Relaxed structures from a DFT study of an Al vacancy near the interface of pseudomorphic Al0.5Ga0.5N on GaN(0001)

They can include metastable forms and reference structures, such as a clean host or a free molecule. Learned potentials proposed many of the starting structures, and made any amorphous part.

A periodic cell (Al39Ga120N160, charge -1), relaxed in r2SCAN:
319
Lattice="12.7344 0 0 0 11.0283 0 0 0 25.6158" pbc="T T T"
N 0.014 1.843 0.727
N 3.195 1.845 0.666
N 6.378 1.847 0.719
N 9.556 1.84 0.677
N 1.607 4.598 0.674
N 4.79 4.601 0.718
N 7.966 4.599 0.675
N 11.156 4.6 0.729
N 0.011 7.356 0.683
N 3.198 7.359 0.719
N 6.372 7.358 0.674
N 9.561 7.359 0.729
N 1.605 10.116 0.723
N 4.782 10.119 0.672
N 7.968 10.118 0.724
N 11.15 10.113 0.684
Ga 1.611 0.928 1.349
Ga 4.779 0.924 1.338
Ga 11.145 0.922 1.34
Ga 3.191 3.677 1.339
Ga 9.553 3.677 1.338
Ga 1.599 6.434 1.338
Ga 7.96 6.435 1.337
Ga 0.005 9.192 1.34
Ga 3.2 9.199 1.348
Ga 6.368 9.193 1.337
Ga 7.971 0.929 1.353
Ga 0.018 3.684 1.351
Ga 6.383 3.685 1.352
Ga 4.79 6.44 1.351
Ga 11.157 6.441 1.353
Ga 9.562 9.199 1.354
N 1.595 0.92 3.302
N 4.772 0.919 3.295
N 7.957 0.921 3.304
N 11.137 0.918 3.297
N 0.002 3.677 3.303
N 3.183 3.673 3.296
N 6.367 3.676 3.303
N 9.545 3.673 3.295
N 1.59 6.43 3.295
N 4.776 6.431 3.303
N 7.953 6.43 3.294
N 11.141 6.433 3.304
N 3.185 9.19 3.301
N 6.362 9.187 3.295
N 9.549 9.191 3.305
N 12.731 9.189 3.295
Ga 3.184 1.838 3.948
Ga 6.364 1.838 3.944
Ga 9.547 1.838 3.948
Ga 12.731 1.836 3.936
Ga 1.592 4.593 3.944
Ga 4.774 4.592 3.943
Ga 7.956 4.593 3.946
Ga 11.137 4.592 3.939
Ga 3.182 7.349 3.939
Ga 6.365 7.349 3.945
Ga 9.544 7.349 3.939
Ga 12.732 7.35 3.94
Ga 1.589 10.107 3.936
Ga 4.774 10.11 3.943
Ga 7.954 10.109 3.941
Ga 11.14 10.108 3.941
N 3.173 1.832 5.902
N 6.354 1.834 5.897
N 9.534 1.831 5.9
N 12.719 1.829 5.888
N 1.581 4.585 5.896
N 4.765 4.585 5.896
N 7.943 4.585 5.895
N 11.125 4.585 5.891
N 3.173 7.342 5.893
N 6.354 7.341 5.897
N 9.533 7.342 5.891
N 12.72 7.344 5.89
N 1.578 10.101 5.889
N 4.763 10.105 5.896
N 7.945 10.104 5.893
N 11.128 10.101 5.892
Ga 1.575 0.911 6.533
Ga 4.768 0.914 6.547
Ga 7.94 0.912 6.55
Ga 11.126 0.91 6.536
Ga 3.175 3.672 6.547
Ga 9.531 3.67 6.548
Ga 12.716 3.667 6.534
Ga 1.576 6.426 6.533
Ga 4.762 6.419 6.546
Ga 7.945 6.418 6.548
Ga 11.126 6.423 6.535
Ga 3.169 9.182 6.531
Ga 6.355 9.18 6.534
Ga 9.535 9.18 6.537
Ga 12.718 9.181 6.534
Ga 6.355 3.668 6.554
N 1.562 0.905 8.484
N 4.76 0.91 8.501
N 7.925 0.907 8.503
N 11.116 0.903 8.483
N 3.166 3.668 8.501
N 6.345 3.663 8.506
N 9.516 3.666 8.495
N 12.704 3.661 8.483
N 1.562 6.421 8.48
N 4.75 6.408 8.499
N 7.935 6.407 8.495
N 11.116 6.418 8.481
N 3.157 9.176 8.482
N 6.345 9.172 8.479
N 9.525 9.173 8.485
N 12.707 9.175 8.483
Ga 3.155 1.823 9.12
Ga 9.526 1.828 9.137
Ga 12.7 1.825 9.133
Ga 1.558 4.583 9.122
Ga 11.108 4.581 9.14
Ga 3.155 7.334 9.122
Ga 6.349 7.334 9.134
Ga 9.522 7.331 9.141
Ga 12.702 7.336 9.129
Ga 1.561 10.093 9.124
Ga 4.756 10.089 9.12
Ga 7.933 10.088 9.134
Ga 11.113 10.095 9.132
Ga 6.345 1.839 9.177
Ga 4.766 4.572 9.175
Ga 7.929 4.577 9.188
N 3.138 1.815 11.065
N 6.333 1.84 11.147
N 9.52 1.815 11.069
N 12.688 1.821 11.085
N 1.543 4.58 11.066
N 4.76 4.56 11.145
N 7.915 4.569 11.136
N 11.098 4.579 11.077
N 3.136 7.331 11.072
N 6.334 7.332 11.065
N 9.518 7.323 11.077
N 12.696 7.332 11.079
N 1.549 10.088 11.077
N 4.742 10.08 11.063
N 7.925 10.072 11.084
N 11.108 10.088 11.079
Ga 1.543 0.901 11.708
Ga 4.724 0.887 11.699
Ga 7.947 0.887 11.704
Ga 11.093 0.898 11.739
Ga 3.125 3.652 11.699
Ga 12.675 3.665 11.729
Ga 1.545 6.411 11.719
Ga 4.747 6.432 11.697
Ga 11.096 6.405 11.731
Ga 9.521 9.148 11.731
Ga 3.145 9.171 11.701
Ga 6.332 9.154 11.732
Ga 12.691 9.165 11.724
Ga 9.507 3.656 11.814
Ga 7.926 6.405 11.811
Ga 6.377 3.679 11.915
N 4.633 0.821 13.649
N 7.974 0.867 13.65
N 4.741 6.469 13.645
N 11.091 0.835 13.702
N 1.563 0.911 13.66
N 9.622 3.52 13.674
N 3.022 3.625 13.651
N 12.719 3.678 13.677
N 1.509 6.394 13.687
N 11.131 6.42 13.686
N 7.871 6.581 13.67
N 12.671 9.134 13.691
N 3.148 9.181 13.654
N 6.264 9.177 13.694
N 9.574 9.182 13.681
N 6.177 3.565 13.902
Ga 6.3 1.651 14.178
Al 3.12 1.814 14.238
Ga 4.585 4.626 14.178
Al 9.526 1.82 14.261
Ga 12.674 1.828 14.268
Ga 11.035 4.548 14.288
Al 1.506 4.576 14.26
Ga 3.121 7.343 14.269
Al 6.346 7.332 14.258
Ga 9.47 7.286 14.288
Al 12.677 7.318 14.27
Ga 7.936 10.043 14.263
Ga 1.541 10.09 14.272
Al 4.704 10.065 14.256
Al 11.115 10.069 14.272
Al 6.274 3.621 15.887
N 3.115 1.806 16.138
N 6.357 1.748 16.152
N 9.486 1.792 16.179
N 12.728 1.84 16.243
N 1.496 4.565 16.163
N 4.69 4.629 16.152
N 6.298 7.308 16.174
N 12.654 7.307 16.175
N 3.167 7.364 16.235
N 1.588 10.114 16.24
N 4.702 10.062 16.158
N 7.967 10.085 16.237
N 11.081 10.053 16.176
N 11.07 4.578 16.285
N 9.507 7.294 16.284
Al 1.567 0.913 16.787
Ga 4.735 0.898 16.762
Al 7.937 0.889 16.763
Ga 11.11 0.886 16.802
Ga 3.133 3.661 16.763
Al 12.684 3.663 16.8
Ga 1.547 6.416 16.797
Al 4.741 6.424 16.763
Al 11.097 6.403 16.82
Al 9.525 9.15 16.802
Al 3.155 9.182 16.797
Ga 6.331 9.171 16.789
Ga 12.702 9.163 16.806
Ga 9.48 3.59 16.914
Ga 7.855 6.411 16.911
N 7.527 4.343 17.042
N 6.674 3.853 18.508
N 4.784 0.944 18.731
N 8.041 0.945 18.667
N 1.653 0.951 18.687
N 0.083 3.699 18.699
N 3.213 3.676 18.731
N 4.835 6.495 18.665
N 11.199 6.462 18.721
N 3.232 9.23 18.695
N 9.607 9.234 18.702
N 11.14 0.9 18.772
N 1.579 6.422 18.765
N 6.343 9.198 18.761
N 12.719 9.175 18.773
N 9.624 3.652 18.86
N 7.971 6.505 18.858
Ga 6.452 1.886 19.2
Ga 4.862 4.646 19.2
Ga 0.034 1.848 19.329
Al 3.212 1.856 19.304
Al 1.634 4.602 19.318
Al 0.018 7.357 19.337
Ga 3.206 7.373 19.319
Ga 1.612 10.127 19.327
Al 4.79 10.138 19.314
Ga 7.981 10.125 19.322
Al 11.161 10.116 19.334
Al 9.591 1.831 19.355
Ga 11.227 4.611 19.363
Al 8.113 4.682 19.364
Al 6.379 7.391 19.35
Ga 9.606 7.405 19.364
N 3.175 1.835 21.2
N 9.548 1.821 21.243
N 6.437 1.908 21.203
N 1.599 4.585 21.215
N 4.874 4.623 21.202
N 7.977 4.604 21.24
N 12.729 7.344 21.233
N 6.35 7.36 21.238
N 4.762 10.117 21.21
N 11.133 10.101 21.231
N 0.06 1.868 21.296
N 11.223 4.631 21.324
N 3.243 7.384 21.285
N 9.62 7.396 21.326
N 1.646 10.141 21.293
N 8.009 10.147 21.29
Ga 4.805 0.949 21.82
Al 7.983 0.944 21.842
Ga 3.228 3.689 21.822
Al 6.418 3.705 21.837
Al 4.808 6.444 21.838
Al 1.626 0.936 21.855
Ga 11.167 0.922 21.871
Al 0.048 3.689 21.87
Ga 9.588 3.68 21.868
Ga 1.613 6.439 21.858
Ga 7.978 6.461 21.868
Al 11.18 6.453 21.882
Ga 0.016 9.197 21.865
Al 3.213 9.21 21.853
Ga 6.375 9.212 21.861
Al 9.578 9.217 21.874
N 8.004 0.957 23.742
N 6.425 3.709 23.736
N 4.83 6.455 23.739
N 4.769 0.917 23.791
N 11.13 0.909 23.829
N 1.653 0.951 23.752
N 0.066 3.705 23.764
N 3.182 3.671 23.792
N 9.541 3.666 23.827
N 1.579 6.423 23.819
N 7.943 6.429 23.826
N 11.2 6.467 23.774
N 3.241 9.222 23.75
N 6.348 9.184 23.82
N 9.602 9.23 23.768
N 12.72 9.181 23.826
Ga 0.029 1.849 24.393
Al 9.564 1.845 24.394
Al 3.207 1.851 24.38
Ga 6.389 1.857 24.384
Al 1.618 4.603 24.391
Ga 4.804 4.606 24.383
Al 7.977 4.605 24.391
Ga 11.173 4.607 24.394
Al 0.019 7.361 24.403
Ga 3.211 7.364 24.381
Al 6.378 7.361 24.391
Ga 9.574 7.37 24.395
Ga 1.618 10.123 24.387
Al 4.79 10.125 24.387
Ga 7.976 10.129 24.389
Al 11.159 10.118 24.404

A periodic cell (Al39Ga120N160, charge +1), relaxed in r2SCAN:
319
Lattice="12.7344 0 0 0 11.0283 0 0 0 25.6158" pbc="T T T"
N 0.001 1.84 0.728
N 3.182 1.839 0.682
N 6.369 1.841 0.728
N 9.548 1.839 0.683
N 1.59 4.595 0.682
N 4.778 4.597 0.728
N 7.957 4.596 0.683
N 11.143 4.597 0.728
N 3.186 7.354 0.728
N 6.366 7.353 0.682
N 9.552 7.354 0.729
N 12.732 7.352 0.682
N 1.594 10.112 0.727
N 4.774 10.11 0.682
N 7.96 10.112 0.729
N 11.14 10.11 0.682
Ga 4.77 0.917 1.344
Ga 11.136 0.917 1.344
Ga 3.178 3.674 1.344
Ga 9.545 3.674 1.345
Ga 1.586 6.431 1.343
Ga 7.953 6.431 1.345
Ga 6.361 9.188 1.345
Ga 12.728 9.189 1.343
Ga 1.597 0.923 1.355
Ga 7.964 0.924 1.357
Ga 0.005 3.681 1.356
Ga 6.372 3.681 1.357
Ga 4.781 6.438 1.356
Ga 11.147 6.438 1.357
Ga 3.189 9.195 1.355
Ga 9.555 9.195 1.357
N 1.59 0.92 3.306
N 4.771 0.918 3.3
N 7.957 0.92 3.309
N 11.136 0.918 3.3
N 3.178 3.675 3.3
N 6.366 3.677 3.309
N 9.544 3.675 3.301
N 12.731 3.677 3.308
N 1.586 6.432 3.299
N 4.775 6.434 3.308
N 7.954 6.431 3.301
N 11.14 6.434 3.308
N 3.182 9.191 3.307
N 6.362 9.188 3.301
N 9.548 9.19 3.309
N 12.728 9.189 3.299
Ga 3.181 1.838 3.94
Ga 6.363 1.837 3.939
Ga 9.547 1.839 3.944
Ga 12.729 1.837 3.937
Ga 1.588 4.595 3.94
Ga 4.771 4.594 3.939
Ga 7.956 4.595 3.943
Ga 11.136 4.594 3.94
Ga 3.18 7.351 3.937
Ga 6.366 7.351 3.944
Ga 9.545 7.351 3.941
Ga 12.731 7.352 3.94
Ga 1.587 10.108 3.935
Ga 4.773 10.109 3.941
Ga 7.955 10.109 3.939
Ga 11.139 10.11 3.941
N 3.177 1.836 5.897
N 6.361 1.837 5.898
N 9.543 1.839 5.901
N 12.726 1.836 5.894
N 1.584 4.593 5.896
N 4.769 4.592 5.897
N 7.952 4.593 5.899
N 11.132 4.592 5.898
N 3.179 7.349 5.894
N 6.364 7.348 5.901
N 9.541 7.348 5.899
N 12.727 7.35 5.895
N 1.585 10.106 5.892
N 4.771 10.107 5.897
N 7.953 10.108 5.897
N 11.135 10.108 5.897
Ga 1.582 0.916 6.525
Ga 4.769 0.917 6.527
Ga 7.952 0.917 6.533
Ga 11.134 0.918 6.53
Ga 3.176 3.674 6.527
Ga 6.362 3.675 6.532
Ga 9.54 3.677 6.54
Ga 12.724 3.674 6.528
Ga 1.585 6.432 6.526
Ga 4.77 6.43 6.53
Ga 7.953 6.427 6.54
Ga 11.134 6.431 6.531
Ga 3.176 9.187 6.525
Ga 6.362 9.187 6.53
Ga 9.543 9.187 6.531
Ga 12.727 9.188 6.526
N 1.578 0.915 8.484
N 4.766 0.915 8.487
N 7.947 0.917 8.495
N 11.129 0.918 8.487
N 3.173 3.673 8.486
N 6.357 3.672 8.496
N 9.531 3.678 8.501
N 12.719 3.674 8.488
N 1.583 6.431 8.483
N 4.769 6.426 8.493
N 7.951 6.418 8.501
N 11.132 6.43 8.489
N 3.174 9.185 8.485
N 6.361 9.184 8.487
N 9.54 9.184 8.491
N 12.725 9.188 8.483
Ga 3.171 1.833 9.107
Ga 6.354 1.836 9.117
Ga 9.542 1.84 9.126
Ga 12.72 1.835 9.117
Ga 1.578 4.593 9.109
Ga 4.765 4.587 9.116
Ga 11.126 4.593 9.127
Ga 3.175 7.346 9.114
Ga 6.364 7.346 9.124
Ga 9.54 7.345 9.128
Ga 12.725 7.35 9.113
Ga 1.581 10.104 9.113
Ga 4.768 10.102 9.11
Ga 7.95 10.105 9.121
Ga 11.133 10.107 9.114
Ga 7.941 4.587 9.154
N 3.168 1.831 11.065
N 6.344 1.829 11.092
N 9.539 1.843 11.08
N 12.718 1.835 11.079
N 1.577 4.594 11.067
N 4.755 4.582 11.09
N 7.916 4.573 11.142
N 11.118 4.594 11.084
N 3.176 7.342 11.078
N 6.365 7.344 11.078
N 9.537 7.341 11.085
N 12.73 7.351 11.071
N 1.582 10.102 11.075
N 4.767 10.1 11.068
N 7.947 10.106 11.085
N 11.136 10.107 11.072
Ga 1.575 0.913 11.694
Ga 4.747 0.902 11.698
Ga 7.955 0.919 11.697
Ga 11.126 0.917 11.71
Ga 3.153 3.664 11.698
Ga 12.716 3.677 11.7
Ga 1.581 6.428 11.704
Ga 4.776 6.431 11.694
Ga 11.136 6.433 11.701
Ga 3.176 9.182 11.695
Ga 6.357 9.18 11.709
Ga 9.544 9.185 11.702
Ga 12.723 9.186 11.706
Ga 6.325 3.654 11.751
Ga 9.524 3.681 11.772
Ga 7.95 6.414 11.771
N 1.612 0.928 13.653
N 4.716 0.897 13.669
N 11.117 0.888 13.683
N 7.958 0.979 13.66
N 3.143 3.646 13.669
N 9.657 3.592 13.684
N 0.055 3.7 13.657
N 1.569 6.415 13.677
N 4.829 6.407 13.657
N 11.187 6.466 13.663
N 7.939 6.577 13.681
N 3.216 9.192 13.655
N 6.316 9.191 13.681
N 9.585 9.245 13.66
N 12.708 9.169 13.678
Al 3.163 1.832 14.242
Al 9.557 1.835 14.245
Ga 6.317 1.913 14.191
Ga 4.824 4.516 14.19
Al 1.601 4.602 14.247
Ga 11.153 4.608 14.248
Al 6.369 7.363 14.243
Ga 9.562 7.369 14.247
Al 4.764 10.112 14.246
Al 11.154 10.112 14.248
Ga 12.729 1.846 14.255
Ga 3.195 7.332 14.259
Al 0.011 7.356 14.253
Ga 1.593 10.102 14.262
Ga 7.945 10.123 14.253
N 7.88 4.549 14.748
N 7.971 4.599 15.947
N 3.149 1.823 16.144
N 1.576 4.588 16.148
N 4.739 10.095 16.148
N 9.524 1.814 16.155
N 0.035 1.864 16.227
N 6.396 1.871 16.181
N 4.824 4.608 16.18
N 11.201 4.63 16.231
N 6.333 7.344 16.153
N 12.714 7.338 16.156
N 3.226 7.368 16.223
N 9.607 7.391 16.23
N 1.628 10.128 16.227
N 7.99 10.136 16.224
N 11.126 10.095 16.153
Al 1.598 0.92 16.789
Ga 4.75 0.907 16.781
Al 7.961 0.926 16.779
Ga 11.167 0.898 16.8
Al 6.23 3.597 16.826
Ga 9.745 3.574 16.841
Al 0.043 3.683 16.791
Ga 3.167 3.67 16.781
Ga 1.595 6.438 16.799
Al 4.781 6.436 16.78
Al 11.17 6.451 16.802
Ga 7.966 6.655 16.841
Ga 0.007 9.187 16.801
Al 3.188 9.191 16.79
Ga 6.35 9.222 16.797
Al 9.573 9.229 16.79
N 1.634 0.945 18.683
N 4.755 0.91 18.741
N 7.993 0.947 18.673
N 0.045 3.702 18.684
N 3.167 3.664 18.741
N 6.422 3.708 18.66
N 9.524 3.666 18.739
N 7.935 6.417 18.738
N 4.817 6.451 18.673
N 11.187 6.461 18.692
N 3.226 9.214 18.683
N 9.59 9.219 18.684
N 11.115 0.907 18.756
N 1.568 6.42 18.756
N 6.34 9.175 18.752
N 12.709 9.178 18.759
Ga 0.018 1.847 19.335
Al 3.185 1.84 19.325
Ga 6.383 1.833 19.338
Al 9.547 1.824 19.335
Al 1.599 4.599 19.33
Ga 4.78 4.614 19.339
Al 7.965 4.599 19.329
Ga 11.177 4.617 19.345
Al 0.01 7.359 19.336
Ga 3.196 7.363 19.331
Al 6.352 7.357 19.334
Ga 9.585 7.373 19.345
Ga 1.607 10.119 19.333
Al 4.773 10.112 19.328
Ga 7.971 10.118 19.332
Al 11.148 10.112 19.335
N 3.154 1.822 21.213
N 9.517 1.824 21.216
N 1.564 4.577 21.217
N 7.929 4.58 21.206
N 6.338 7.334 21.215
N 12.705 7.335 21.222
N 4.745 10.095 21.216
N 11.111 10.093 21.221
N 0.036 1.86 21.289
N 6.404 1.864 21.284
N 4.816 4.616 21.285
N 11.178 4.617 21.291
N 3.223 7.373 21.287
N 9.585 7.374 21.291
N 1.629 10.131 21.289
N 7.994 10.134 21.286
Al 1.602 0.925 21.866
Ga 4.768 0.918 21.868
Al 7.968 0.926 21.87
Ga 11.139 0.918 21.869
Al 0.013 3.681 21.869
Ga 3.179 3.672 21.869
Al 6.378 3.684 21.87
Ga 9.547 3.674 21.871
Ga 1.59 6.431 21.868
Al 4.784 6.441 21.87
Ga 7.954 6.433 21.871
Al 11.155 6.442 21.872
Al 3.193 9.197 21.866
Ga 6.362 9.191 21.867
Al 9.559 9.201 21.87
Ga 12.731 9.19 21.869
N 1.631 0.944 23.757
N 4.745 0.903 23.819
N 7.997 0.943 23.757
N 11.11 0.903 23.82
N 0.039 3.701 23.758
N 3.154 3.659 23.82
N 6.407 3.701 23.756
N 9.518 3.66 23.82
N 1.561 6.416 23.821
N 7.927 6.415 23.82
N 4.815 6.456 23.757
N 11.18 6.457 23.759
N 3.223 9.214 23.757
N 6.335 9.172 23.819
N 9.588 9.214 23.759
N 12.702 9.174 23.822
Ga 0.008 1.844 24.397
Al 3.183 1.839 24.404
Ga 6.375 1.844 24.398
Al 9.55 1.839 24.405
Al 1.592 4.596 24.404
Ga 4.784 4.601 24.398
Al 7.958 4.596 24.407
Ga 11.151 4.601 24.398
Al 0 7.354 24.404
Ga 3.192 7.358 24.397
Al 6.366 7.353 24.405
Ga 9.559 7.359 24.399
Ga 1.6 10.115 24.396
Al 4.774 10.11 24.403
Ga 7.966 10.115 24.398
Al 11.142 10.111 24.404

A periodic cell (Al39Ga120N160, charge +1), relaxed in r2SCAN:
319
Lattice="12.7344 0 0 0 11.0283 0 0 0 25.6158" pbc="T T T"
N -0.001 1.84 0.726
N 3.182 1.839 0.682
N 6.369 1.841 0.728
N 9.547 1.839 0.681
N 1.589 4.595 0.681
N 4.777 4.598 0.728
N 7.956 4.596 0.682
N 11.142 4.597 0.726
N 3.185 7.354 0.728
N 6.364 7.353 0.682
N 9.55 7.355 0.726
N 12.73 7.352 0.68
N 1.592 10.111 0.728
N 4.774 10.111 0.684
N 7.96 10.113 0.726
N 11.138 10.11 0.679
Ga 4.771 0.918 1.342
Ga 11.136 0.917 1.339
Ga 3.179 3.675 1.34
Ga 9.544 3.674 1.341
Ga 1.585 6.431 1.339
Ga 7.953 6.431 1.342
Ga 6.362 9.189 1.342
Ga 12.727 9.188 1.338
Ga 1.597 0.924 1.351
Ga 7.964 0.923 1.354
Ga 0.004 3.68 1.351
Ga 6.372 3.68 1.354
Ga 4.781 6.437 1.354
Ga 11.146 6.438 1.352
Ga 3.189 9.194 1.352
Ga 9.554 9.195 1.353
N 1.603 0.919 3.308
N 4.784 0.917 3.304
N 7.967 0.917 3.312
N 11.147 0.915 3.301
N 0.01 3.675 3.308
N 3.192 3.674 3.302
N 6.378 3.675 3.311
N 9.556 3.672 3.303
N 1.598 6.43 3.301
N 4.786 6.432 3.311
N 7.963 6.429 3.303
N 11.149 6.432 3.308
N 0.004 9.187 3.3
N 3.195 9.189 3.31
N 6.373 9.186 3.306
N 9.557 9.188 3.311
Ga 0.007 1.834 3.934
Ga 3.195 1.837 3.941
Ga 6.376 1.837 3.942
Ga 9.559 1.835 3.941
Ga 1.603 4.593 3.938
Ga 4.786 4.593 3.941
Ga 7.968 4.593 3.942
Ga 11.15 4.592 3.935
Ga 0.008 7.35 3.938
Ga 3.192 7.349 3.937
Ga 6.377 7.35 3.946
Ga 9.556 7.348 3.939
Ga 1.599 10.106 3.933
Ga 4.786 10.108 3.943
Ga 7.965 10.107 3.943
Ga 11.15 10.106 3.939
N 0.015 1.83 5.896
N 3.205 1.834 5.903
N 6.386 1.837 5.908
N 9.566 1.83 5.903
N 1.614 4.588 5.899
N 4.798 4.59 5.906
N 7.978 4.589 5.904
N 11.16 4.589 5.898
N 0.013 7.345 5.898
N 3.202 7.346 5.901
N 6.385 7.345 5.91
N 9.561 7.343 5.903
N 1.607 10.103 5.895
N 4.794 10.106 5.906
N 7.972 10.105 5.909
N 11.154 10.101 5.901
Ga 1.61 0.913 6.524
Ga 4.797 0.916 6.538
Ga 7.975 0.915 6.542
Ga 11.158 0.911 6.529
Ga 0.02 3.669 6.524
Ga 3.207 3.672 6.533
Ga 6.39 3.673 6.544
Ga 9.57 3.669 6.528
Ga 1.608 6.428 6.525
Ga 4.793 6.427 6.54
Ga 7.974 6.421 6.542
Ga 11.155 6.427 6.531
Ga 0.016 9.184 6.524
Ga 3.2 9.186 6.528
Ga 6.383 9.181 6.54
Ga 9.563 9.18 6.534
N 1.621 0.91 8.486
N 4.81 0.917 8.504
N 7.981 0.917 8.515
N 11.164 0.905 8.492
N 0.031 3.665 8.486
N 3.223 3.672 8.498
N 6.407 3.677 8.517
N 9.584 3.663 8.488
N 1.613 6.427 8.485
N 4.799 6.424 8.51
N 7.978 6.407 8.512
N 11.155 6.424 8.498
N 0.02 9.18 8.484
N 3.207 9.186 8.492
N 6.388 9.173 8.506
N 9.564 9.171 8.502
Ga 0.026 1.825 9.109
Ga 3.211 1.832 9.119
Ga 6.393 1.845 9.146
Ga 9.584 1.837 9.13
Ga 1.625 4.589 9.11
Ga 4.813 4.587 9.144
Ga 11.172 4.579 9.115
Ga 0.019 7.342 9.11
Ga 3.201 7.347 9.118
Ga 6.395 7.335 9.141
Ga 9.559 7.332 9.137
Ga 1.61 10.1 9.114
Ga 4.799 10.104 9.124
Ga 7.977 10.1 9.126
Ga 11.161 10.092 9.113
Ga 8.015 4.571 9.152
N 0.03 1.815 11.07
N 3.218 1.834 11.08
N 9.598 1.828 11.099
N 6.401 1.872 11.133
N 8.072 4.544 11.14
N 1.644 4.589 11.068
N 4.839 4.586 11.126
N 11.196 4.577 11.069
N 0.016 7.338 11.07
N 6.407 7.322 11.12
N 9.537 7.313 11.119
N 3.197 7.351 11.081
N 1.605 10.097 11.077
N 4.805 10.112 11.089
N 7.973 10.102 11.093
N 11.155 10.075 11.074
Ga 1.625 0.907 11.698
Ga 4.808 0.927 11.722
Ga 7.993 0.918 11.694
Ga 11.183 0.882 11.695
Ga 0.057 3.657 11.684
Ga 3.224 3.669 11.718
Ga 1.606 6.423 11.707
Ga 4.781 6.437 11.717
Ga 11.162 6.413 11.69
Ga 0.017 9.169 11.709
Ga 3.202 9.193 11.703
Ga 6.386 9.175 11.72
Ga 9.559 9.162 11.707
Ga 6.462 3.718 11.763
Ga 7.968 6.351 11.767
Ga 9.674 3.638 11.857
N 0.077 3.662 13.634
N 11.141 6.385 13.646
N 11.155 0.835 13.664
N 1.657 0.928 13.652
N 4.807 0.959 13.695
N 8.025 0.964 13.651
N 3.187 3.667 13.687
N 1.547 6.408 13.675
N 4.748 6.488 13.668
N 9.554 9.133 13.668
N 12.704 9.135 13.677
N 3.223 9.235 13.658
N 6.345 9.16 13.691
N 6.526 3.927 13.812
N 7.786 6.213 13.817
Al 9.625 1.762 14.224
Ga 11.094 4.474 14.153
Ga 0.034 1.816 14.257
Al 3.205 1.85 14.267
Ga 6.441 1.895 14.302
Al 1.597 4.593 14.257
Ga 4.742 4.671 14.315
N 7.763 4.693 14.348
Ga 9.529 7.254 14.292
Al 12.71 7.313 14.254
Ga 3.139 7.384 14.281
Al 6.279 7.351 14.307
Al 11.142 10.047 14.258
Ga 1.587 10.105 14.272
Al 4.786 10.136 14.264
Ga 7.962 10.097 14.278
N 7.783 4.653 15.903
N 9.5 1.843 16.095
N 1.523 4.583 16.148
N 11.119 4.599 16.142
N 12.665 7.328 16.145
N 11.085 10.088 16.147
N 3.133 1.831 16.157
N 0.014 1.853 16.212
N 6.385 1.881 16.232
N 3.169 7.391 16.235
N 6.268 7.37 16.179
N 9.542 7.363 16.225
N 1.596 10.132 16.227
N 4.721 10.114 16.154
N 7.971 10.143 16.226
N 4.736 4.646 16.252
Ga 9.492 3.699 16.691
Al 1.579 0.925 16.795
Ga 4.744 0.93 16.805
Al 7.949 0.938 16.785
Ga 11.128 0.918 16.785
Ga 3.124 3.678 16.814
Al 6.288 3.702 16.752
Al 12.7 3.678 16.764
Ga 1.549 6.434 16.803
Al 11.115 6.423 16.767
Al 4.722 6.465 16.825
Ga 7.888 6.476 16.762
Al 3.162 9.211 16.802
Ga 6.329 9.22 16.815
Al 9.533 9.197 16.792
Ga 12.706 9.182 16.798
N 6.385 3.723 18.638
N 1.605 0.949 18.685
N 11.083 0.912 18.735
N 7.977 0.951 18.668
N 9.463 3.68 18.666
N 12.733 3.706 18.66
N 7.893 6.414 18.713
N 4.776 6.471 18.703
N 11.151 6.452 18.659
N 3.198 9.226 18.692
N 9.562 9.214 18.679
N 4.727 0.917 18.756
N 3.123 3.666 18.763
N 1.532 6.423 18.756
N 6.316 9.188 18.762
N 12.678 9.177 18.752
Al 3.156 1.844 19.334
Ga 6.36 1.862 19.316
Al 9.521 1.856 19.3
Ga 12.719 1.853 19.322
Al 1.553 4.601 19.326
Ga 4.756 4.614 19.327
Al 7.925 4.606 19.314
Ga 11.112 4.603 19.302
Ga 3.158 7.373 19.342
Al 6.335 7.362 19.326
Ga 9.535 7.357 19.312
Al 12.701 7.354 19.323
Ga 1.575 10.123 19.334
Al 4.75 10.121 19.338
Ga 7.95 10.126 19.331
Al 11.115 10.115 19.322
N 3.132 1.824 21.221
N 9.499 1.836 21.193
N 1.533 4.581 21.215
N 7.906 4.583 21.2
N 6.319 7.34 21.213
N 12.676 7.337 21.212
N 4.724 10.098 21.224
N 11.089 10.099 21.211
N 0.013 1.864 21.279
N 6.385 1.87 21.274
N 4.792 4.619 21.282
N 11.148 4.616 21.264
N 3.194 7.379 21.296
N 9.561 7.375 21.271
N 1.605 10.134 21.29
N 7.976 10.139 21.285
Al 1.579 0.929 21.864
Ga 4.753 0.925 21.863
Al 7.951 0.935 21.854
Ga 11.114 0.924 21.854
Ga 3.156 3.678 21.861
Al 6.356 3.688 21.861
Ga 9.523 3.68 21.859
Al 12.717 3.685 21.857
Ga 1.561 6.434 21.864
Al 4.764 6.444 21.862
Ga 7.934 6.435 21.861
Al 11.126 6.439 21.854
Al 3.171 9.202 21.869
Ga 6.345 9.194 21.863
Al 9.54 9.199 21.857
Ga 12.706 9.191 21.861
N 7.987 0.947 23.749
N 11.166 6.456 23.749
N 1.617 0.946 23.757
N 4.735 0.906 23.819
N 11.096 0.905 23.812
N 0.023 3.703 23.751
N 3.14 3.662 23.818
N 6.395 3.703 23.754
N 9.505 3.661 23.814
N 1.546 6.418 23.82
N 7.915 6.417 23.816
N 4.803 6.459 23.755
N 3.21 9.217 23.761
N 6.325 9.175 23.819
N 9.577 9.214 23.751
N 12.689 9.174 23.818
Al 3.173 1.841 24.399
Ga 6.366 1.847 24.392
Al 9.539 1.841 24.398
Ga 12.729 1.846 24.389
Al 1.579 4.597 24.398
Ga 4.772 4.603 24.392
Al 7.947 4.598 24.4
Ga 11.137 4.603 24.391
Ga 3.18 7.36 24.392
Al 6.356 7.355 24.399
Ga 9.547 7.359 24.39
Al 12.72 7.354 24.397
Ga 1.587 10.117 24.392
Al 4.766 10.113 24.4
Ga 7.957 10.118 24.389
Al 11.13 10.112 24.396
